First-principles data

Compound & Case & Method & Remark & Result \\
\hline
hydroxylated monoclinic HfO2(-111), with 2.3 terminal OH and 2.3 bridging OH per nm² & N atom (in C10H31N5Ta; bonded to 2 C and Ta; one of 4 alike) of reacted Ta(NMe2)5 (turned into C10H31N5Ta (with H from the slab, on Hf and O)), coverage 0.76 per nm² & HSE06 ΔSCF on r2SCAN+rVV10 geometries & not checked against measurements; other products may be lower & core-level N 1s binding-energy shift relative to N bonded to 2 C and Ta in gaseous Ta(NMe2)5, a mean over 5 such atoms -0.60 eV \\
pseudomorphic Al$_{0.25}$Ga$_{0.75}$N/GaN(0001) & N atom (bonded to 4 Ga at 1.89 to 1.99 Å; 3.2 Å from the defect's centre; 1.6 Å into the GaN from the interface at the Ga face (0001) of GaN) at an N vacancy with added H (charge +2; 1.4 Å into the GaN from the interface at the Ga face (0001) of GaN) in a stack & r2SCAN ΔSCF on HSE06 geometries & atoms' shifts narrowly missed their lab check; one small model of the interface; the alloy is an ordered stand-in; the passivant doesn't stay bonded at the defect & ΔE$_{B}$(N 1s) relative to the same atom in the defect-free system 0.85 eV \\
Si$_{3}$N$_{4}$/Al$_{0.25}$Ga$_{0.75}$N stack with interfaces on the polar Al$_{0.25}$Ga$_{0.75}$N faces & N atom (bonded to 1 H at 1.02 Å, 1 Si at 1.71 Å and 1 Ga at 1.89 Å; 3.9 Å from the defect's centre; 1.2 Å into the amorphous Si3N4 from the interface at the metal face (0001) of Al0.25Ga0.75N) at interstitial H (charge -1; 0.9 Å into the amorphous Si3N4 from the interface at the metal face (0001) of Al0.25Ga0.75N) in a stack & HSE06 ΔSCF & atoms' shifts narrowly missed their lab check; one small model of the interface; a bond of the stack has broken; includes this model's interface dipole & N 1s binding energy shift referenced to the average in the interior of defect-free Al$_{0.25}$Ga$_{0.75}$N -1.28 eV \\
nitrided SiO$_{2}$ layer on (001)-oriented Si & N atom (bonded to 3 Si at 1.73 to 1.77 Å; 2.8 Å from the defect's centre; 0.3 Å into the amorphous SiO2 from the interface) at a regular Si-Si bond with added S (charge 0; 0.9 Å into the Si from the interface) in a stack & PBEsol ΔSCF on HSE06 geometries & atoms' shifts narrowly missed their lab check; one small model of the interface & ΔE$_{B}$(N 1s) relative to the same atom in the defect-free system -0.11 eV; contribution of initial-state effects to the nitrogen 1s XPS shift compared with the same atom without the defect -0.11 eV; core-hole screening contribution to the N 1s shift with respect to the same atom in the absence of the defect 0.00 eV \\
bare cubic TaN(100), distorted & N atom (in C6H18N3Sn; bonded to 2 C and Sn) of reacted Sn(NMe2)4 (split into C6H18N3Sn (on Ta) and C2H6N (on Ta)), coverage 0.65 per nm² & RPBE ΔSCF on r2SCAN+rVV10 geometries & not checked against measurements; the thin slab distorts; the surface is metastable, as it has a lower form; the slab is probably too thin, so it may be 0.4 eV off; other products may be lower; the hole is probably overscreened in this small cell & work-function-corrected N 1s binding energy shift (adsorbate-free surface Φ added) from N bonded to 2 C and Sn in tetrakis(dimethylamido)tin(IV) vapour -1.35 eV \\
orthorhombic Hf0.5Zr0.5O2 between TiN(111) electrodes & N atom (bonded to 6 Ti at 2.06 to 2.13 Å; 3.0 Å from the defect's centre; 1.2 Å into the electrode from the electrode's outer plane that the polarization points towards) at O on N's site (1.2 Å into the electrode from the electrode's outer plane that the polarization points towards) in a stack & PBEsol ΔSCF on r2SCAN geometries & atoms' shifts narrowly missed their lab check; one small model of the interface; the stack's own moments are left out & ΔE$_{B}$(N 1s) relative to the same atom in the defect-free system 0.13 eV; contribution of initial-state effects to the nitrogen 1s XPS shift compared with the same atom without the defect 0.10 eV; core-hole screening contribution to the N 1s shift with respect to the same atom in the absence of the defect 0.03 eV \\
β-Si3N4(0001) with 6.0 NH2 and 6.0 NH per nm² & N atom (in Cl3H3N2W; bonded to 2 H and N; accepting an H bond from N, donating an H bond to Cl) of the adsorbed product of the step N-WCl4* + N2H4 → N-WCl3(NHNH2)* + HCl (earlier: WCl5 binds at N-H and loses Cl as HCl), coverage 0.67 per nm² & HSE06 ΔSCF on r2SCAN+rVV10 geometries & not checked against measurements; the product may have lower forms & ΔBE(N 1s) vs. N bonded to 2 H and N in N$_{2}$H$_{4}$(g) -2.66 eV \\
hydroxyl-terminated monoclinic ZrO$_{2}$ (-111) (terminal OH: 2.3 nm⁻², bridging OH: 2.3 nm⁻², H$_{2}$O: 2.3 nm⁻²) & N atom (in C9H24HfN3; bonded to 2 C and Hf; one of 2 alike) of the adsorbed product of the step O-H* + Hf(NEtMe)4 → O-Hf(NEtMe)3* + HNEtMe, adsorption density 0.75 nm⁻² & HSE06 ΔSCF on r2SCAN+rVV10 geometries & not checked against measurements; the product may have lower forms & N 1s CLS (reference: N bound to 2 C and 1 Hf in gas-phase TEMAHf) -0.78 eV \\
Si$_{3}$N$_{4}$ on (111) silicon & N atom (bonded to 1 H at 1.02 Å and 2 Si at 1.67 to 1.72 Å; 5.7 Å from the defect's centre; 1.5 Å into the amorphous Si3N4 from the interface) at an N vacancy (charge -1; 1.2 Å into the amorphous Si3N4 from the interface) in a stack & HSE06 ΔSCF & atoms' shifts narrowly missed their lab check; one small model of the interface & ΔBE(N 1s) vs. the interior mean of defect-free amorphous Si$_{3}$N$_{4}$ -0.18 eV \\
gaseous nitrous oxide (N2O) & N atom (bonded to N), free molecule & all-electron r2SCAN ΔSCF on r2SCAN+rVV10 geometries & - & ΔE$_{B}$(N 1s) relative to N bound to 3 H in NH$_{3}$(g) 2.99 eV \\
wurtzite GaN & $\mathrm{Ca_{Ga}}$–$\mathrm{V_{N}}$ center, charge +2, atom: N with 3 Ga at 1.90 Å and 1 Ca at 2.22 Å, 2.2 Å from the defect & r2SCAN ΔSCF & such values missed their lab check & ΔBE(N 1s) vs. defect-free bulk -0.24 eV; initial-state component of the nitrogen 1s XPS chemical shift, referenced to the defect-free host -0.29 eV; final-state contribution to the N 1s core-level shift relative to the perfect crystal 0.05 eV \\
clean surface of InGaZnO$_{4}$ in the amorphous phase & N atom (in C8H24N4Ta; bonded to 2 C and Ta; N-C 1.45 Å, N-Ta 2.05 Å) of the adsorbed product of the step Ta(NMe2)5 → Ta(NMe2)4* + NMe2*, adsorption density 0.86 nm⁻² & r2SCAN ΔSCF on r2SCAN+rVV10 geometries & not checked against measurements; one small patch, and a learned potential made the glass; the product may have lower forms & core-level N 1s binding-energy shift relative to N bonded to 2 C and Ta in gaseous Ta(NMe2)5, a mean over 5 such atoms 0.72 eV; initial-state part of the N 1s shift relative to N bonded to 2 C and Ta in gaseous Ta(NMe2)5, a mean over 5 such atoms 1.53 eV; screening part of the nitrogen 1s chemical shift, ref. N bound to 2 C and Ta in gaseous PDMAT, averaged over 5 such atoms -0.81 eV \\